DFT results

[DFT (PBEsol)] tetragonal Au₂Zn₂In (P4/mbm): density of states within about 0.2 eV of the Fermi energy = 0.301 states/eV per atom
[DFT (PBEsol)] NbRu6Al5 (Immm), (001) surface, 19.1 Å film: density of states within about 0.2 eV of the Fermi energy = 0.726 states/eV per atom
[r2SCAN meta-GGA] Mo₂Pd₃, (001) film, thickness ≈ 10 Å, indexed as {100} in the underlying cubic cell: density of states within about 0.2 eV of the Fermi energy = 0.814 states/eV per atom
[HSE12s] Mg₂Pd₂Ga₃, (001) film, thickness: approx. 12 Å, indexing: ordered cell, substitution: Zn for outermost Ga (remark: doubtful): density of states within about 0.2 eV of the Fermi energy = 0.278 states/eV per atom
[DFT (PBEsol)] orthorhombic ScPtGaAl (Cmc2₁), (010) face, 9.7-Å-thick slab: density of states within about 0.2 eV of the Fermi energy = 0.579 states/eV per atom
[r2SCAN meta-GGA] tetragonal La₅Ag₄Cu (P4/mmm), (110) face, 5.2-Å-thick slab: density of states within about 0.2 eV of the Fermi energy = 1.401 states/eV per atom
[DFT (PBEsol)] TiSi2-type titanium digermanide, (001) face, 8.7-Å-thick slab: density of states within about 0.2 eV of the Fermi energy = 0.931 states/eV per atom
[r2SCAN meta-GGA] orthorhombic ScZr₂In₃ (Cmmm), (100) face, 8.8-Å-thick slab: density of states within about 0.2 eV of the Fermi energy = 0.848 states/eV per atom
[PBEsol+SOC] tetragonal FePt₂Ni (I-4m2): density of states within about 0.2 eV of the Fermi energy = 1.058 states/eV per atom, max. atomic spin moment ms = 3.004 Bohr magnetons, maximum magnitude of the site-projected orbital moment = 0.086 Bohr magnetons
[HISS] Au3Sb2, (0001) film, about 8 Å thick, with Pt for the outermost Au: density of states within about 0.2 eV of the Fermi energy = 0.498 states/eV per atom
[MS-PBEl] TiMoTaC3 (C2/m), (010) surface, 4.6 Å film: density of states within about 0.2 eV of the Fermi energy = 0.489 states/eV per atom
[HSE06 hybrid DFT] tetragonal Pd₄Au₄Bi (I4/mmm): density of states within about 0.2 eV of the Fermi energy = 0.281 states/eV per atom
[LDA (VWN)] trigonal Pt₂ZnGe₂ (P-3m1): density of states within about 0.2 eV of the Fermi energy = 0.422 states/eV per atom
[DFT-LDA] rhombohedral V₂CGe (R3m), (11-20) face, 8.8-Å-thick slab: density of states within about 0.2 eV of the Fermi energy = 0.784 states/eV per atom
[DFT (PBEsol)] cubic CuTeSe (P2₁3), (001) face, 12.6-Å-thick slab: density of states within about 0.2 eV of the Fermi energy = 0.646 states/eV per atom
[r2SCAN meta-GGA] rhombohedral TiW₃ (R-3m): density of states within about 0.2 eV of the Fermi energy = 0.847 states/eV per atom, average Fermi velocity = 4.776 10⁵ m/s
[DFT-LDA] trigonal RhNi₃Se₈ (P-3m1), sheet, 2-layer-thick film: density of states within about 0.2 eV of the Fermi energy = 0.360 states/eV per atom
[r2SCAN meta-GGA] tetragonal Ba₃SrCa₂ (P4/mmm), (110) face, 6.6-Å-thick slab: density of states within about 0.2 eV of the Fermi energy = 1.343 states/eV per atom
[r²SCAN+SOC] rhombohedral Hf₂GaN (R-3m): density of states within about 0.2 eV of the Fermi energy = 0.347 states/eV per atom, average Fermi velocity = 5.246 10⁵ m/s
[TASK] MgZrNi₂, (110) film, ~9 Å thick, outermost Mg replaced by In: density of states within about 0.2 eV of the Fermi energy = 0.546 states/eV per atom
[HSE06 hybrid DFT] HfV2P (Cmcm), (100) surface, 5.0 Å film: density of states within about 0.2 eV of the Fermi energy = 0.647 states/eV per atom
[DFT (PBEsol)] hexagonal V₅Cr (P6₃/mmc), (10-10) face, 8.5-Å-thick slab: density of states within about 0.2 eV of the Fermi energy = 1.148 states/eV per atom
[HSE12s] orthorhombic Sc₅Se₄S (Immm): density of states within about 0.2 eV of the Fermi energy = 0.493 states/eV per atom
[r2SCAN meta-GGA] AuGa, (10-10) film, about 10 Å thick, with Pb for the outermost Ga (remark: doubtful): density of states within about 0.2 eV of the Fermi energy = 0.388 states/eV per atom